DFT results

Mg4Ti2O5N (P-3m1) | r2SCAN, for the best-conducting or the mean polarisation | ħω_p of the lowest plasmon (most conductive polarisation or polarisation average): 2.64 eV
Na$_{7}$Cr$_{4}$O$_{8}$ (P-3m1, trigonal), wavelength: 633, thickness: 10 | r2SCAN, for the best-conducting or the mean polarisation | ħω_p of the lowest plasmon (most conductive polarisation or polarisation average): 2.07 eV | photon energy at which the interband ε$_{2}$ reaches 1 for the best-conducting or the mean polarization: 0.63 eV
Li7MgCu4Ge4 (P-43m) | r2SCAN+rVV10, for the best-conducting or the mean polarisation | ħω_p of the lowest plasmon (most conductive polarisation or polarisation average): 2.08 eV
ScTa3C4 (Pm-3m) | r2SCAN, for the best-conducting or the mean polarisation (remark: above a zero of ε1 at 1.89 eV that is too damped to count) | ħω_p of the lowest plasmon (most conductive polarisation or polarisation average): 22.83 eV
Y5Ru2Bi (I4/mcm) | r2SCAN, for the best-conducting or the mean polarisation (remark: above a zero of ε1 at 1.15 eV that is too damped to count) | ħω_p of the lowest plasmon (most conductive polarisation or polarisation average): 12.17 eV
Li3CaSi8 (P-3m1) | r2SCAN, for the best-conducting or the mean polarisation (remark: above a zero of ε1 at 1.22 eV that is too damped to count) | ħω_p of the lowest plasmon (most conductive polarisation or polarisation average): 15.21 eV
Ti$_{2}$Nb$_{3}$W$_{5}$Si$_{8}$N$_{22}$ (P3m1, trigonal) | r2SCAN, for the best-conducting or the mean polarisation (remark: above a zero of ε1 at 1.78 eV that is too damped to count) | ħω_p of the lowest plasmon (most conductive polarisation or polarisation average): 16.78 eV
HfNb$_{14}$O$_{33}$ (P-4m2, tetragonal) | r2SCAN, for the best-conducting or the mean polarisation | ħω_p of the lowest plasmon (most conductive polarisation or polarisation average): 1.87 eV
Na$_{5}$Ge$_{3}$ (P6$_{3}$/mcm, hexagonal) | r2SCAN, for the best-conducting or the mean polarisation | ħω_p of the lowest plasmon (most conductive polarisation or polarisation average): 10.44 eV
La$_{2}$AlI$_{3}$ (P-3m1, trigonal), wavelength: 555, thickness: 200 | r2SCAN, for the best-conducting or the mean polarisation (remark: above a zero of ε1 at 0.99 eV that is too damped to count) | ħω_p of the lowest plasmon (most conductive polarisation or polarisation average): 14.38 eV
MgZr$_{2}$N$_{3}$ (Cmmm, orthorhombic) | r2SCAN, for the best-conducting or the mean polarisation | ħω_p of the lowest plasmon (most conductive polarisation or polarisation average): 2.11 eV
Ba4Ga2Bi3P3 (Ama2), wavelength: 555, thickness: 200 | r2SCAN, for the best-conducting or the mean polarisation (remark: above a zero of ε1 at 1.47 eV that is too damped to count) | ħω_p of the lowest plasmon (most conductive polarisation or polarisation average): 11.47 eV
Na$_{3}$Pd (Pnma, orthorhombic) | r2SCAN, for the best-conducting or the mean polarisation | ħω_p of the lowest plasmon (most conductive polarisation or polarisation average): 6.32 eV
ordered Mg$_{0.25}$Cd$_{0.75}$ (Pm-3m, cubic) | r2SCAN, for the best-conducting or the mean polarisation | ħω_p of the lowest plasmon (most conductive polarisation or polarisation average): 8.53 eV
W (Im-3m) | r2SCAN, for the best-conducting or the mean polarisation (remark: above a zero of ε1 at 1.46 eV that is too damped to count) | ħω_p of the lowest plasmon (most conductive polarisation or polarisation average): 16.21 eV
Pd$_{3}$PtAl$_{4}$ (I4/mmm, tetragonal) | r2SCAN, for the best-conducting or the mean polarisation (remark: above a zero of ε1 at 2.33 eV that is too damped to count) | ħω_p of the lowest plasmon (most conductive polarisation or polarisation average): 19.06 eV